Simulation summary

Q: What does TM give for Ti substituting for vanadium (site 5 of 5) in V$_5$O$_{12}$ (P1) (20% Ti-doped)?
A: The total magnetic moment per cell is 0.000 Bohr magnetons and the maximum atom-resolved spin moment is 0.000 Bohr magnetons.

Task: estimate the DFT (r2SCAN) result for Nb substituting for vanadium in trirutile VTa$_2$O$_6$ (1 out of 4) (remark: not the ground state).
Answer: total magnetic moment per cell 8 Bohr magnetons and maximum atom-resolved spin moment 2.221 Bohr magnetons

Q: What does r²SCAN+rVV10 give for Ni substituting for Al in beta-TiAl$_2$O$_5$ (1 out of 12)?
A: The total magnetic moment per cell is 3 Bohr magnetons and the maximum atom-resolved spin moment is 2.007 Bohr magnetons.

Q: What does PBEsol+SOC give for a neutral missing Cd atom in Ga$_2$CdO$_4$ (P$\bar{4}$2m) (supercell of 28 atoms)?
A: The total magnetic moment per cell is 2 Bohr magnetons, the maximum atom-resolved spin moment is 0.378 Bohr magnetons and the largest single-atom μ$_{orb}$ (magnitude) is 0.001 Bohr magnetons.

Task: estimate the r²SCAN+rVV10 result for Zr substituting for Lu (site 2 of 3) in LuYO$_3$ (Cm) (1 out of 6).
Answer: total magnetic moment per cell 1 Bohr magnetons and maximum atom-resolved spin moment 0.373 Bohr magnetons

Task: estimate the DFT (PBEsol) result for Sb substituting for Si in Mg2SiO4 (Cmc21) (1 in 6).
Answer: total magnetic moment per cell 0.996 Bohr magnetons and maximum atom-resolved spin moment 0.154 Bohr magnetons

Task: estimate the BLYP result for a neutral missing Sn atom in WSn$_3$Cd$_3$O$_{12}$ (R3) (supercell of 38 atoms).
Answer: total magnetic moment per cell 4 Bohr magnetons and maximum atom-resolved spin moment 0.647 Bohr magnetons

Q: What does DFT (PBEsol) give for P substituting for O (site 2 of 3) in Ta$_4$SrO$_{11}$ (P6$_3$22) (1 out of 22)?
A: The total magnetic moment per cell is 1 Bohr magnetons and the maximum atom-resolved spin moment is 0.459 Bohr magnetons.